Simulation summary

With LC-ωPBE-D3(BJ)/SMD//B3LYP-D4 with no outer waters, we obtain for the aqueous conversion of [ZrF4(H2O)4] (dodecahedral, singlet) to [ZrF4(H2O)3] (capped octahedral, singlet) (balanced by liquid water) (remark: not checked against measurements) a standard ΔG at 25 °C of -7.3 kJ mol⁻¹.
With binary-encounter-Bethe (BEB) theory on Hartree-Fock orbitals with an ωB97M-V threshold, we obtain for gaseous SiHF (name: fluorosilylene) (remark: not checked against measurements) a total electron-impact ionization cross section Q_ion(10 eV) of 0.0653 Å², a total electron-impact ionization cross section Q_ion(12 eV) of 0.476 Å², a total electron-impact ionization cross section Q_ion(15 eV) of 1.01 Å², a total electron-impact ionization cross section Q_ion(20 eV) of 1.91 Å², a total electron-impact ionization cross section Q_ion(30 eV) of 3.30 Å² and a total electron-impact ionization cross section Q_ion(50 eV) of 4.33 Å².
With DFT-r2SCAN, we obtain for a freestanding (111) thin film (t = 3.01 nm) of ruthenium aluminide (Pm-3m) (35 atomic layers, both faces Al-terminated, 300 K, current along [1-21]) (remark: not checked against measurements) a ballistic conductance per unit width for a Fermi level shift of -0.2 eV of 38.2 G₀/nm, a ballistic conductance per unit width for a Fermi level shift of -0.1 eV of 35.8 G₀/nm, a ballistic conductance per unit width for a Fermi level shift of +0.1 eV of 31.4 G₀/nm and a ballistic conductance per unit width for a Fermi level shift of +0.2 eV of 28.2 G₀/nm.
With ωB97M-V//ωB97X-D3(BJ), we obtain for the reaction FeF2(CO)(g) + e⁻ → FeF2⁻(g) + CO⁺(g) + e⁻ (remark: not checked against measurements) an Eth (thermochemical, 0 K) of 13.13 eV.